| Crystal | Case | experimental value | Theory | Remark | Result |
|---|---|---|---|---|---|
| ReO3/6H-SiC(0001) Schottky contact | - | - | r2SCAN with HSE06 band edges | this method failed its lab check | Schottky barrier Φn 0.68 eV; Schottky barrier Φp 2.23 eV |
| TiCo2 on GaN(0001) | - | - | r2SCAN with HSE06 band edges | this method failed its lab check | Schottky barrier Φn 0.78 eV; Schottky barrier Φp 2.38 eV |
| amorphous Sc0.8Ti0.2O1.6 on InP | - | - | r2SCAN with hybrid band edges | a learned potential made the glass; this method failed its lab check | electron injection barrier 2.219 eV; hole injection barrier 1.988 eV |
| γ′-Cu3Al(001) deposited on trigonal ZrS2(0001) | - | - | r2SCAN+rVV10 with HSE06 band edges | this method failed a lab check: a barrier's change between two metals on one substrate | Schottky barrier Φn 0.23 eV; Schottky barrier Φp 1.44 eV |
| V3Pt on O-terminated diamond(001) | - | - | r2SCAN with HSE06 band edges | this method failed its lab check | Schottky barrier Φn 2.43 eV; Schottky barrier Φp 2.87 eV |
| hcp Lu(0001) deposited on pyrite-type RuTe2(111) | - | - | r2SCAN+rVV10 with HSE06 band edges | this method failed a lab check: a barrier's change between two metals on one substrate | Schottky barrier Φn -0.34 eV; Schottky barrier Φp 1.04 eV |
| Ga2Si2O7 on top of Ge | - | - | r2SCAN with hybrid band edges | a learned potential made the glass; this method failed its lab check | electron injection barrier 2.037 eV; hole injection barrier 4.182 eV |
| tetragonal Pd4S(100) deposited on zinc-blende BeTe(110) | - | - | r2SCAN+rVV10 with HSE06 band edges | this method failed a lab check: a barrier's change between two metals on one substrate | Schottky barrier Φn 1.61 eV; Schottky barrier Φp 0.78 eV |
| BaGe/GaP(001) Schottky contact | - | - | r2SCAN with HSE06 band edges | this method failed its lab check | Schottky barrier Φn 1.03 eV; Schottky barrier Φp 1.20 eV |
| Se in place of Si at the interface of PtSi(001) on Si(001) | 0.84×10¹⁴ per cm² | - | HSE06 | an idealized interface; the same calculation in r2SCAN failed its lab check | Schottky barrier height for electrons 0.62 eV; Schottky barrier height to p-type material, φBp 0.53 eV |
| amorphous In0.7Ti0.3O1.65 on 4H-SiC | - | - | r2SCAN with hybrid band edges | a learned potential made the glass; this method failed a lab check: barrier for electrons | electron injection barrier -1.777 eV |
| hexagonal Tc(10-10) deposited on orthorhombic Sr2In2O5(100) | - | - | r2SCAN+rVV10 with HSE06 band edges | this method failed a lab check: a barrier's change between two metals on one substrate | Schottky barrier Φn 1.30 eV; Schottky barrier Φp 1.00 eV |
| Hf2Au/BeTe(001) Schottky contact | - | - | r2SCAN with HSE06 band edges | this method failed its lab check | Schottky barrier Φn 1.83 eV; Schottky barrier Φp 0.57 eV |
| quartz-structured SiO2(0001) with a Pd(001) overlayer | - | Pd on SiO2 (amorphous): Schottky barrier for electrons 4.2 eV (film) | r2SCAN+rVV10 with HSE06 band edges | - | Schottky barrier Φn 2.75 eV |
| Cmcm CrB(010) on P21/c SrBiO3(010) | - | - | r2SCAN+rVV10 with HSE06 band edges | this method failed a lab check: a barrier's change between two metals on one substrate | Schottky barrier Φn 0.27 eV; Schottky barrier Φp 0.82 eV |
| hexagonal NdGa2(10-12) deposited on cubic SrZrO3(100) | - | - | r2SCAN+rVV10 with HSE06 band edges | this method failed a lab check: a barrier's change between two metals on one substrate; 4f levels left out | Schottky barrier Φn 0.96 eV; Schottky barrier Φp 3.89 eV |